When a (101) slab of Ba<sub>3</sub>Cu<sub>2</sub>O<sub>6</sub> [I4/mmm, tetragonal] (7.7 Å thin film) is calculated with vdW-DF-cx, the E<sub>vac</sub> − E<sub>F</sub> is 4.27 eV.

We ran optPBE-vdW on a two-dimensional structure of WMo<sub>2</sub>O<sub>8</sub> and found that its E<sub>vac</sub> − E<sub>F</sub> is 5.93 eV.

We ran DFT (r2SCAN) on a (001) slab of La<sub>2</sub>Pd<sub>2</sub>Au<sub>3</sub> [C2/m, monoclinic] (20.1 Å thin film) and found that its E<sub>vac</sub> − E<sub>F</sub> is 4.39 eV.

We ran r2SCAN+SOC on a (001) slab of Ta (tantalum) [Im-3m, cubic] (11.5 Å thin film) and found that its E<sub>vac</sub> − E<sub>F</sub> is 3.83 eV. Experiment gives the (001) surface of Ta (Im-3m) a work function of 4.15 eV (single crystal, (001) face).

When a (001) slab of BaIr<sub>2</sub> [P4<sub>3</sub>32, cubic] (6.7 Å thin film) is calculated with TASK, the E<sub>vac</sub> − E<sub>F</sub> is 2.72 eV.

We ran hybrid DFT (HSE06) on a (100) slab of TaV<sub>5</sub>C<sub>4</sub> [C2/m, monoclinic] (12.3 Å thin film) and found that its E<sub>vac</sub> − E<sub>F</sub> is 4.44 eV.

We ran DFT (r2SCAN) on a (100) film of ZrAu2 (about 7 Å thick) and found that its E<sub>vac</sub> − E<sub>F</sub> is 4.07 eV.

We ran optPBE-vdW on a (110) slab of Co<sub>2</sub>Ni [I4/mmm, tetragonal] (8.6 Å thin film) and found that its E<sub>vac</sub> − E<sub>F</sub> is 4.96 eV.

We ran TM on a (11-20) slab of Be<sub>2</sub>Hf [P6/mmm, hexagonal] (5.6 Å thin film) and found that its E<sub>vac</sub> − E<sub>F</sub> is 4.40 eV.

We ran DFT (PBEsol) on a (110) slab of MgRh<sub>2</sub>Si [Fm-3m, cubic] (10.5 Å thin film) and found that its E<sub>vac</sub> − E<sub>F</sub> is 4.42 eV.

When a (110) slab of AuCu<sub>2</sub> [I4/mmm, tetragonal] (10.8 Å thin film) is calculated with DFT (r2SCAN), the E<sub>vac</sub> − E<sub>F</sub> is 4.94 eV.

When the (100) surface of CaMn2NP [Cmcm] (5.3 Å film) is calculated with DFT (r2SCAN), the E<sub>vac</sub> − E<sub>F</sub> is 3.39 eV.

We ran DFT (PBEsol) on a (10-10) slab of YbZnSn [P6<sub>3</sub>mc, hexagonal] (8.0 Å thin film) and found that its E<sub>vac</sub> − E<sub>F</sub> is 4.44 eV.

When the (11-20) surface of NiCuAl3 [R3m] (5.5 Å film) is calculated with r2SCAN+rVV10, the E<sub>vac</sub> − E<sub>F</sub> is 4.44 eV.

When a (110) slab of DyHg [Pm-3m, cubic] (5.2 Å thin film) is calculated with DFT (PBEsol), the E<sub>vac</sub> − E<sub>F</sub> is 3.30 eV.

When a (101) slab of RuNi<sub>4</sub>Al<sub>5</sub> [P4/m, tetragonal] (10.7 Å thin film) is calculated with DFT (PBEsol), the E<sub>vac</sub> − E<sub>F</sub> is 4.56 eV.

When the (010) surface of Pt2NiCuAl6 [Cm] (6.2 Å film) is calculated with r2SCAN+rVV10, the E<sub>vac</sub> − E<sub>F</sub> is 4.73 eV.

When a (111) slab of L12 TaRh<sub>3</sub> (8.9 Å thin film) is calculated with r2SCAN+D3(BJ), the E<sub>vac</sub> − E<sub>F</sub> is 4.96 eV.

When a (101) slab of Pt<sub>4</sub>AgCu<sub>5</sub> [P4/mmm, tetragonal] (5.4 Å thin film) is calculated with hybrid DFT (HSE06), the E<sub>vac</sub> − E<sub>F</sub> is 4.83 eV.

We ran MGGAC on a (010) slab of ScTa<sub>2</sub>Ru [Immm, orthorhombic] (9.0 Å thin film) and found that its E<sub>vac</sub> − E<sub>F</sub> is 4.57 eV.

We ran hybrid DFT (HSE06) on a (110) slab of TiTaMoRh [F-43m, cubic] (6.6 Å thin film) and found that its E<sub>vac</sub> − E<sub>F</sub> is 4.59 eV.

We ran DFT (PBEsol) on a (110) slab of Sc<sub>2</sub>IrAg [Fm-3m, cubic] (9.3 Å thin film) and found that its E<sub>vac</sub> − E<sub>F</sub> is 3.80 eV.

When a (110) slab of Ag<sub>5</sub>Al<sub>2</sub> [I4/mmm, tetragonal] (8.7 Å thin film) is calculated with HSEsol (remark: doubtful), the E<sub>vac</sub> − E<sub>F</sub> is 4.36 eV.

We ran DFT (r2SCAN) on a (110) slab of RhCo [P4mm, tetragonal] (5.5 Å thin film) (remark: doubtful) and found that its E<sub>vac</sub> − E<sub>F</sub> is 4.71 eV.